First-principles data

Formula & Symmetry & System & Functional & Remark & Result & experiment \\
\hline
Pd$_5$SnSi (112) surface & P4/mmm, No. 123 & - & r²SCAN & - & ΔE$_{ads}$ of undissociated H$_2$S at the r²SCAN level -0.88 eV & - \\
BiSc$_3$(BO$_3$)$_4$ (10$\bar{1}$0) surface & R32, No. 155 & - & r²SCAN & - & surface energy 1.2 J/m^2 & - \\
AgMgF$_3$ & R$\bar{3}$c, No. 167 & - & DD-r2SCANH with spin-orbit coupling & - & computed E$_g$ 6.8 eV & - \\
Ti$_5$N$_2$ & C2/c, No. 15 & - & RPBE & - & DFT (RPBE) adsorption energy for H* -1.10 eV & - \\
Fe$_7$Ni$_2$ & P$\bar{3}$m1, No. 164 & interstitial phosphorus atom & r²SCAN & with the framework broken & binding energy of a single interstitial P atom -2.06 eV & - \\
HgBeS$_2$ (110) surface & I$\bar{4}$2d, No. 122 & - & band alignment in G0W0 (on r2SCAN's bands) & - & G0W0 ionization potential 7.06 eV; G0W0 electron affinity of the most stable surface 4.23 eV & - \\
CuSF & P$\bar{1}$, No. 2 & - & r²SCAN & - & computed E$_g$ 0.0 eV & - \\
wurtz-kesterite Li$_2$ZnSnSe$_4$ & - & - & HSE & - & computed E$_g$ 2.6 eV & band gap = 2.0 eV (monoclinic) \\
Cs$_3$Zn$_2$F$_7$ & I4/mmm, No. 139 & - & r²SCAN & - & shear elastic modulus 20 GPa; E 53 GPa & - \\
Sr$_3$Ag$_2$In$_3$ & Cmcm, No. 63 & - & r²SCAN & - & mean atomic volume 30 Å3/atom & - \\
DyBiTe$_3$ & R3m, No. 160 & - & r2SCAN+rVV10 & - & mean atomic volume 34 Å3/atom & - \\
LaNi2In2 & C2/m & (310) surface, no spin & r2SCAN+rVV10 & - & surface energy 1.1 J/m^2 & - \\
UCo2Si2 & C2/m & - & r²SCAN & - & net spin moment 0.0 μB/atom & - \\
CuZn$_2$AlSe$_4$ (101) surface & I$\bar{4}$2m, No. 121 & - & r²SCAN & - & surface energy 0.5 J/m^2 & - \\
Zr$_3$Cu$_4$Ga$_4$ & Immm, No. 71 & - & r²SCAN & - & net spin moment 0.0 μB/atom & - \\
BaCaBi$_3$ & Imm2, No. 44 & - & r2SCAN+rVV10 & - & calculated density 7.53 g/cm^3; energy above the convex hull of competing phases 51 meV/atom; cohesive energy per atom 3.22 eV atom⁻¹; density of states at the Fermi level 0.47 per eV per atom & - \\
B1 MgTe (110) surface & - & - & r²SCAN & - & surface energy 0.4 J/m^2 & - \\
TaSe3 & P21/m & - & rev-vdW-DF2 & - & formation energy per atom -0.7 eV atom⁻¹ & - \\
Sb$_2$SiSe$_4$ & R$\bar{3}$m, No. 166 & - & rev-vdW-DF2 & - & formation energy per atom -0.2 eV atom⁻¹ & - \\
Al (311) surface & - & - & r²SCAN & - & surface energy 1.1 J/m^2 & Al (Fm-3m): mean surface energy = 0.98 J/m² (crystal-vapor) \\
NaYI4(100) surface & P2/c & - & r²SCAN & - & surface energy 0.0 J/m^2 & - \\
Cu$_2$InO$_4$ & I4$_1$/a, No. 88 & - & r2SCAN+rVV10 & - & shear elastic modulus 71 GPa; E 188 GPa & - \\
BiInTe (301) surface & Pnma, No. 62 & - & r²SCAN & perhaps lowered by a distortion & surface energy 0.4 J/m^2 & - \\
NaErF$_4$ & I4$_1$/amd, No. 141 & - & r²SCAN & 4f moments left out & net spin moment 0.0 μB/atom & - \\